Computed values

r2SCAN meta-GGA gives a neutral germanium vacancy (V_Ge) in CoGe2RuSr in I-4m2, #119 (25-atom simulation cell) a mean outward shift of the defect site's first shell of neighbours of -0.281 Å and a largest shift of a host atom of 0.685 Å.

HLE16 gives Mg2MnO6Pb in R3, #146 a largest spin moment on one atom of 3.459 μB.

rigid-ion Morse (force field) predicts that the (010) MgO3Zn2 surface in Cc, #9 (9.6 Å thick film) has a surface energy of 1.29 J/m².

HSE06 hybrid DFT predicts that ordered HfTaSeTe2.5S0.5 in Cm, #8 (remark: doubtful: it includes the strain energy of another functional's geometry) has an energy of mixing from HfTaSeTe3 and HfTaSeS3 in the Pm structure of -16.76 meV/atom.

HISS predicts that the (10-11) HfO6Pt2 surface in P-31m, #162 (12.5 Å thick film) (remark: doubtful: it includes the strain energy of another functional's geometry) has a surface energy of 1.73 J/m².

OFR2 predicts that AuSbSn2 in R-3m, #166 (remark: doubtful: it includes the strain energy of another functional's geometry) has an energy of formation of -0.07 eV per atom.

DFT (PBEsol) gives phosphorus incorporated on the sulfur sublattice (P_S) in CuGaMg2S4 in I-42m, #121 (on 1 of 16 sublattice sites) (remark: doubtful) a net spin moment of the cell of 0.333 μB and a largest spin moment on one atom of 0.104 μB.

r2SCAN meta-GGA gives a neutral hydrogen interstitial (H_i) in BiI6Na2Tl in R3, #146 (30-atom host supercell, chemical potentials taken from the elemental phases) a defect formation energy of 1.68 eV.

HISS gives the (11-20) surface of PdNiF6 in R-3 (7.4 Å film) a largest spin moment on one atom of 1.815 μB.

DFT (PBEsol) gives CuNi3 in C2/m, #12 a density of states within about 0.4 eV of the Fermi level of 1.346 states/eV per atom, a spin polarisation near the Fermi level of -53.10 % and a largest spin moment on one atom of 0.539 μB.

r2SCAN+D3(BJ) predicts that a nanosheet of InSiTe3 in P-31m, #162 (layer count 2) has an ionization potential of 5.41 eV.

SOGGA gives sulfur incorporated on the nitrogen sublattice (S_N) (site 2 of 2) in As3Ga6N2P in P1, #1 (on 1 of 4 sublattice sites) a density of states within about 0.4 eV of the Fermi level of 0.105 states/eV per atom.

DFT (PBEsol) predicts that neutral platinum on the germanium site (Pt_Ge) (site 1 of 3) in ordered TiPtGe0.75Si0.25 in Cm, #8 (36-atom simulation cell) (remark: doubtful: the moment doesn't fit the electron count, so bands are partly filled on this k-mesh) has a net spin moment of the cell of 0.635 μB and a largest spin moment on one atom of 0.093 μB.

HSE06 hybrid DFT predicts that the (110) Al2CaZn2 surface in P4/nmm, #129 (4.1 Å thick film) has a density of states within about 0.2 eV of the Fermi level of 0.389 states/eV per atom.

BEEF-vdW gives a neutral zinc vacancy (V_Zn) (site 4 of 4) in MoTa3Zn8 in P3m1, #156 (36-atom host supercell, chemical potentials taken from the elemental phases) (remark: doubtful: it includes the strain energy of another functional's geometry) a defect formation energy of 1.34 eV.

rVV10 gives Co2CrS4 in P-42m, #111 a net moment of 0.26 μB per atom.

DFT-LDA predicts that Al4CdMnO8 in F-43m, #216 has an energy of formation of -2.77 eV per atom.

PBEsol+DMFT predicts that a neutral O interstitial in W2MnB2 in P4/mbm (30-atom cell) (remark: not the ground state) has a largest lasting moment of a d shell in the paramagnet of 1.725 μB and a largest instantaneous moment of a d shell of 2.409 μB.

r2SCAN meta-GGA predicts that the (11-20) surface of Fe2Co in P-6m2 (3.6 Å film) (remark: doubtful: the reference from which the result counts may be unsound) has a surface energy of 0.70 J/m².

HSE06 hybrid DFT gives a neutral Ar interstitial in Sr2Ir2GaSi in P4mm (24-atom cell, from the pure elements) (remark: doubtful: it includes the strain energy of another functional's geometry) a defect formation energy of 2.75 eV.

mBEEF gives Pt6TiV in P4/mmm, #123 a computed band gap of 0.00 eV.

DFT (PBEsol) gives the (001) NiPt2 surface in I4/mmm, #139 (22.0 Å thick film) a work function of 5.68 eV.

DFT (PBEsol) gives the (101) Fe2NiPt3 surface in P4/mmm, #123 (10.4 Å thick film) a mean distance to the nearest neighbour of 2.557 Å, a distance between the film's outermost nuclei of 9.354 Å and a shortest distance between two atoms of 2.452 Å.

r2SCAN+rVV10 gives niobium incorporated on the magnesium sublattice (Nb_Mg) in antifluorite magnesium germanide (on 1 of 32 sublattice sites) (remark: doubtful: the moment doesn't fit the electron count, so bands are partly filled on this k-mesh) a net spin moment of the cell of 2.77 μB and a largest spin moment on one atom of 1.391 μB.